First-principles data

Within PET-OMAD-S (machine-learned potential), Pt₃Ag₅Ta (Imm2, #44) is found to have a shear modulus (VRH average) of 52.43 GPa, an E_VRH of 141.8 GPa, a highest Γ-point phonon frequency of the simulation cell of 183.8 cm-1, a Poisson's ratio (Hill) of 0.352, a polycrystalline longitudinal elastic wave velocity vl of 3.915 km s⁻¹ and a transverse sound velocity vt of the polycrystalline aggregate of 1.870 km s⁻¹.

Within PBEsol, Ga₂MgSeSTe₂ (P1, #1) is found to have a shear modulus (VRH average) of 16.97 GPa, an E_VRH of 43.31 GPa, a highest Γ-point phonon frequency of the simulation cell of 328.9 cm-1, an enthalpy of mixing ΔH_mix from the P1 end members MgGa₂Se₂Te₂ and MgGa₂S₂Te₂ of 0.722 meV/atom, a Poisson's ratio (Hill) of 0.276 and a polycrystalline longitudinal elastic wave velocity vl of 3.456 km s⁻¹.

HfZr2Cu (P4/mmm) was studied in MACE-MPA-0 (machine-learned potential), where its shear modulus (VRH average) equals 40.83 GPa, its E_VRH equals 108.8 GPa, its elastic constant C11 equals 162.3 GPa, its elastic constant C12 equals 61.30 GPa, its elastic constant C13 equals 96.77 GPa and its elastic constant C33 equals 137.9 GPa.

ordered FeSi₀.₅Ge₀.₅ (P4/mmm, #123) was studied in PBEsol, where its shear modulus (VRH average) equals 81.55 GPa, its E_VRH equals 218.9 GPa, its enthalpy of mixing ΔH_mix from the Pm3̄m end members FeSi and FeGe equals 35.58 meV/atom, its Poisson's ratio (Hill) equals 0.342, its polycrystalline longitudinal elastic wave velocity vl equals 6.526 km s⁻¹ and its transverse sound velocity vt of the polycrystalline aggregate equals 3.198 km s⁻¹.

Cd₁₀S₂Te₃Se₅ (Pm, #6) was studied in Stillinger-Weber (force field), where its shear modulus (VRH average) equals 27.88 GPa, its E_VRH equals 70.70 GPa, its highest Γ-point phonon frequency of the simulation cell equals 348.8 cm-1, its enthalpy of mixing ΔH_mix from the Cm end members Cd₅STe₄ and Cd₅SSe₄ equals 9.257 meV/atom, its Poisson's ratio (Hill) equals 0.268 and its polycrystalline longitudinal elastic wave velocity vl equals 3.943 km s⁻¹.

Within MACE-MPA-0 (machine-learned potential), AuV₅ (Cmmm, #65) is found to have a shear modulus (VRH average) of 61.80 GPa, an E_VRH of 164.9 GPa, a Poisson's ratio (Hill) of 0.334, a polycrystalline longitudinal elastic wave velocity vl of 5.284 km s⁻¹, a transverse sound velocity vt of the polycrystalline aggregate of 2.638 km s⁻¹ and a θD^el of 364.9 K.

Within PBEsol, AlLiS₂ (I4̄2d, #122) is found to have a shear modulus (VRH average) of 20.65 GPa, an E_VRH of 54.25 GPa, an elastic constant C11 of 68.77 GPa, an elastic constant C12 of 32.04 GPa, an elastic constant C13 of 43.22 GPa and an elastic constant C33 of 61.69 GPa.

Within PET-OMAD-S (machine-learned potential), Ag₂TeS₂Se (Cmc2₁, #36) is found to have a shear modulus (VRH average) of 5.96 GPa, an E_VRH of 17.04 GPa, a Poisson's ratio (Hill) of 0.431, a polycrystalline longitudinal elastic wave velocity vl of 3.055 km s⁻¹, a transverse sound velocity vt of the polycrystalline aggregate of 1.066 km s⁻¹ and a θD^el of 122.3 K.

Within MACE-MPA-0 (machine-learned potential), PtCoIr₂ (R3m, #160) is found to have a shear modulus (VRH average) of 145.3 GPa, an E_VRH of 376.1 GPa, an elastic constant C11 of 558.2 GPa, an elastic constant C12 of 221.5 GPa, an elastic constant C13 of 175.6 GPa and an elastic constant C33 of 495.1 GPa.

CdKRbCsF₅ (Imm2, #44) was studied in SevenNet-l3i5 (machine-learned potential), where its shear modulus (VRH average) equals 13.29 GPa, its E_VRH equals 34.80 GPa, its highest Γ-point phonon frequency of the simulation cell equals 394.7 cm-1, its enthalpy of mixing ΔH_mix from the Immm end members CsK₂CdF₅ and CsRb₂CdF₅ equals 2.295 meV/atom, its Poisson's ratio (Hill) equals 0.309 and its polycrystalline longitudinal elastic wave velocity vl equals 3.462 km s⁻¹.

Within PET-MAD-S 1.6+D3(BJ) (machine-learned potential), Cd2SiF8 (C2/m) is found to have a shear modulus (VRH average) of 18.64 GPa, an E_VRH of 51.43 GPa, a highest Γ-point phonon frequency of the simulation cell of 757.2 cm-1, a Poisson's ratio (Hill) of 0.380, a polycrystalline longitudinal elastic wave velocity vl of 4.410 km s⁻¹ and a transverse sound velocity vt of the polycrystalline aggregate of 1.942 km s⁻¹.

Ir₂CoCr (P4/mmm, #123) was studied in MACE-MPA-0 (machine-learned potential), where its shear modulus (VRH average) equals 188.3 GPa, its E_VRH equals 461.6 GPa, its Poisson's ratio (Hill) equals 0.225, its polycrystalline longitudinal elastic wave velocity vl equals 5.809 km s⁻¹, its transverse sound velocity vt of the polycrystalline aggregate equals 3.459 km s⁻¹ and its θD^el equals 484.1 K.

Within PBEsol, AuRb₄Br₂Cl (P2/m, #10) is found to have a shear modulus (VRH average) of 6.74 GPa, an E_VRH of 17.38 GPa, a Poisson's ratio (Hill) of 0.288, a polycrystalline longitudinal elastic wave velocity vl of 2.409 km s⁻¹, a transverse sound velocity vt of the polycrystalline aggregate of 1.313 km s⁻¹ and a θD^el of 128.6 K.

Sr2Pd6CuAg3 (P-6m2) was studied in MACE-MPA-0 (machine-learned potential), where its shear modulus (VRH average) equals 39.43 GPa, its E_VRH equals 102.1 GPa, its highest Γ-point phonon frequency of the simulation cell equals 223.8 cm-1, its enthalpy of mixing ΔH_mix from the P6/mmm end members SrPd₃Cu₂ and SrPd₃Ag₂ equals 10.16 meV/atom, its Poisson's ratio (Hill) equals 0.295 and its polycrystalline longitudinal elastic wave velocity vl equals 4.018 km s⁻¹.

Within SevenNet-l3i5 (machine-learned potential), BaGaF5 (C2/c) is found to have a shear modulus (VRH average) of 16.86 GPa, an E_VRH of 41.99 GPa, a highest Γ-point phonon frequency of the simulation cell of 550.3 cm-1, a Poisson's ratio (Hill) of 0.245, a polycrystalline longitudinal elastic wave velocity vl of 3.525 km s⁻¹ and a transverse sound velocity vt of the polycrystalline aggregate of 2.048 km s⁻¹.

Within PET-OMat-S (machine-learned potential), Pt₃Mg₅ (I4/mcm, #140) is found to have a shear modulus (VRH average) of 16.59 GPa, an E_VRH of 46.75 GPa, an elastic constant C11 of 142.3 GPa, an elastic constant C12 of 76.11 GPa, an elastic constant C13 of 45.18 GPa and an elastic constant C33 of 152.6 GPa.